## monoclinic ZrO2 (space group P21/c), Au on Zr's site, charge +2, spin 1/2, about C1 symmetry, nucleus: O with 3 Zr at 2.07 to 2.13 Å, 2.66 Å from the atom with the most spin
DD-PBE0 on HSE06 geometries results
¹⁷O hyperfine coupling (Axx + Ayy + Azz)/3: -8.92 MHz
electron–nuclear dipolar coupling constant T for ¹⁷O (A∥ = A_iso + 2T): -12.8 MHz
spin-up minus spin-down electron count in the atom's Voronoi cell: 0.075 electrons

## HfO2 (hafnium(IV) oxide) (space group Pca2_1, no. 29), substitutional lanthanum impurity at the hafnium site, charge +2, spin 3/2, about C1 symmetry, nucleus: O with 1 O at 2.08 Å, 2 Hf at 2.09 to 2.11 Å and 1 La at 2.31 Å, 5.19 Å from the atom with the most spin
HSE06 results
remark: a lower, rearranged state exists; the ground state is unsure; the defect's images may have set the spin's place; the electron may be partly the host's own
¹⁷O hyperfine coupling (Axx + Ayy + Azz)/3: -19.6 MHz
electron–nuclear dipolar coupling constant T for ¹⁷O (A∥ = A_iso + 2T): -28.9 MHz
¹⁷O quadrupole coupling constant: -8.97 MHz
asymmetry parameter of the electric-field-gradient (EFG) tensor: 0.37
spin-up minus spin-down electron count in the atom's Voronoi cell: 0.527 electrons
l = 0 projected spin population in the atom's PAW sphere: 0.011 electrons

## ordered Hf0.5Zr0.5O2 (space group Pc, no. 7), substitutional aluminum impurity at the hafnium site neighboring a substitutional titanium impurity at the hafnium site, polar orthorhombic phase, Hf and Zr in alternate (001) planes, charge -2, spin 1/2, about C1 symmetry, nucleus: O with 1 Ti at 1.98 Å and 2 Zr at 2.04 to 2.16 Å, 1.98 Å from the atom with the most spin
HSE06 results
¹⁷O hyperfine coupling (Axx + Ayy + Azz)/3: 3.77 MHz
electron–nuclear dipolar coupling constant T for ¹⁷O (A∥ = A_iso + 2T): -0.68 MHz
¹⁷O quadrupole coupling constant: 1.53 MHz
asymmetry parameter of the electric-field-gradient (EFG) tensor: 0.52
spin-up minus spin-down electron count in the atom's Voronoi cell: -0.003 electrons
l = 0 projected spin population in the atom's PAW sphere: -0.001 electrons

## corundum (aluminum(III) oxide), gold interstitial defect, charge 0, spin 1/2, about C1 symmetry, nucleus: O with 3 Al at 1.82 to 1.95 Å and 1 Au at 2.23 Å, 2.23 Å from the atom with the most spin
r²SCAN on HSE06 geometries results
remark: this charge is never the stable one; in a test radical the isotropic part was over 25% off the all-electron value
¹⁷O hyperfine coupling (Axx + Ayy + Azz)/3: -104 MHz
electron–nuclear dipolar coupling constant T for ¹⁷O (A∥ = A_iso + 2T): -24.7 MHz

## rutile (titanium(IV) oxide), substitutional ruthenium impurity at the titanium site, charge +3, spin 1/2, about Cs symmetry, nucleus: O with 1 Ru at 1.74 Å and 2 Ti at 2.19 to 2.20 Å, 1.74 Å from the atom with the most spin
HSE06 results
¹⁷O hyperfine coupling (Axx + Ayy + Azz)/3: -1.28 MHz
electron–nuclear dipolar coupling constant T for ¹⁷O (A∥ = A_iso + 2T): 1.93 MHz
¹⁷O quadrupole coupling constant: -2.87 MHz
asymmetry parameter of the electric-field-gradient (EFG) tensor: 0.31
spin-up minus spin-down electron count in the atom's Voronoi cell: 0.006 electrons

## monoclinic gallium sesquioxide, substitutional aluminum impurity at the gallium site neighboring a substitutional magnesium impurity at the gallium site, charge 0, spin 1/2, on the Ga site with 6 O at a mean 2.00 Å and the Ga site with 6 O at a mean 2.00 Å, about C1 symmetry, nucleus: O with 2 Ga at 1.86 Å and 1 Al at 1.88 Å, 2.65 Å from the atom with the most spin
r²SCAN on HSE06 geometries results
remark: in a test radical the isotropic part was over 25% off the all-electron value
¹⁷O hyperfine coupling (Axx + Ayy + Azz)/3: -12.1 MHz
electron–nuclear dipolar coupling constant T for ¹⁷O (A∥ = A_iso + 2T): -12.2 MHz

## hexagonal germanium(IV) oxide, substitutional aluminum impurity at the germanium site neighboring a substitutional nitrogen impurity at the oxygen site, charge 0, spin 1, about C1 symmetry, nucleus: O with 1 Al at 1.71 Å and 1 Ge at 1.72 Å, 2.76 Å from the atom with the most spin
DD-PBE0 on HSE06 geometries results
¹⁷O hyperfine coupling (Axx + Ayy + Azz)/3: -6.16 MHz
electron–nuclear dipolar coupling constant T for ¹⁷O (A∥ = A_iso + 2T): -3.54 MHz
¹⁷O quadrupole coupling constant: -5.96 MHz
spin-up minus spin-down electron count in the atom's Voronoi cell: 0.038 electrons

## alpha-quartz SiO2 (space group P3221), Te on O's site, charge +1, spin 1/2, about C1 symmetry, nucleus: O with 2 Si at 1.63 Å, 3.11 Å from the atom with the most spin
DD-PBE0 on HSE06 geometries results
¹⁷O hyperfine coupling (Axx + Ayy + Azz)/3: -28.2 MHz
electron–nuclear dipolar coupling constant T for ¹⁷O (A∥ = A_iso + 2T): -4.67 MHz
¹⁷O quadrupole coupling constant: -5.28 MHz
spin-up minus spin-down electron count in the atom's Voronoi cell: 0.048 electrons